Calculated properties

crystal & symmetry & system & functional & remark & conduction band minimum below the vacuum level [eV] & experiment \\
\hline
Sb2SSeTe & - & neutral vacancy on the Te sublattice (3-fold site) in a sheet, 20 atoms/cell & PBE0@PBE & doubtful & 4.05 & - \\
(10$\bar{1}$0) AlScN$_2$ surface & R$\bar{3}$m, rhombohedral & 5.3 Å film & DFT (PBE) & - & 3.75 & - \\
(010) monoclinic gallium(III) sulfide surface & Cc, monoclinic & 9.8 Å film & HSE06@PBE & - & 4.13 & - \\
CaCdAsBr & P-6m2 & (11-20) surface, 4.8 Å film & HSE06 hybrid DFT & - & 2.58 & - \\
Bi$_3$SbAs$_2$Se$_3$Te$_6$ & - & ultrathin sheet & DFT (PBEsol) & doubtful & 4.90 & - \\
BaAgO2 & - & (001) film, about 9 Å thick (on the ordered crystal's own axes) & PBE+D3(BJ) & - & 3.34 & - \\
In2Ga2AlP5 & R3m & (11-20) surface, 4.0 Å film & r2SCAN meta-GGA & - & 3.64 & - \\
(010) Cd$_3$MgS$_2$Se$_2$ surface & Cm, monoclinic & 10.5 Å film & DFT (PBEsol) & - & 4.23 & - \\
(11$\bar{2}$0) Al$_2$Ga$_2$As$_3$Sb surface & R3m, rhombohedral & 6.2 Å film & DFT-LDA & - & 4.91 & - \\
2H-SiC & P63mc & (10-10) surface, 5.4 Å film, hydrogen-capped & PBEsol+D3(BJ) & - & 1.75 & - \\
MoWSe$_4$ & Pmma, orthorhombic & ultrathin sheet, 1 layer & DFT-LDA & - & 3.96 & - \\
InAlN2 & - & (010) film, about 12 Å thick (on the ordered crystal's own axes), with Sc for the outermost In & r2SCAN meta-GGA & - & 2.08 & - \\
(010) GeSiO$_4$ surface & Cmmm, orthorhombic & 12.3 Å film & HSE06@PBE & - & 5.07 & - \\
Ge$_2$SSe & Pmc2$_1$, orthorhombic & ultrathin sheet, 2 layers & DFT-LDA & doubtful & 3.75 & - \\
SrCd2P2 & P-3m1 & (0001) surface, 7.3 Å film & PW91 & - & 3.41 & - \\
Li2CdZnP2 & R3m & (11-20) surface, 8.4 Å film & DFT (PBE) & - & 3.12 & - \\
LiBiI4 & Imma & (110) surface, 6.3 Å film & DFT (PBE) & - & 4.06 & - \\
beta-Ge3N4 & P63/m & (0001) surface, 7.8 Å film & PBE+D3 & - & 5.29 & - \\
MoSSe & P3m1, trigonal & ultrathin sheet, 5 layers & DFT-LDA & doubtful & 3.99 & - \\
(001) titanium dioxide surface & Pnma, orthorhombic & 18.1 Å film & DFT-LDA & - & 4.49 & TiO2 (rutile, P42/mnm): electron affinity = 4 eV \\
Bi4Sb2S9 & - & sheet & rev-vdW-DF2 & - & 5.41 & - \\
molybdite (molybdenum trioxide) & - & ultrathin sheet, 2 layers & vdW-DF-cx & - & 6.71 & MoO3 (Pnma): electron affinity = 6.4 eV \\
(101) bismuth oxyselenide surface & I4/mmm, tetragonal & 11.1 Å film & DFT (PBEsol) & - & 3.28 & - \\
Na3AlGeSe & Ima2 & (010) surface, 20.6 Å film & RPBE+D3 & - & 1.98 & - \\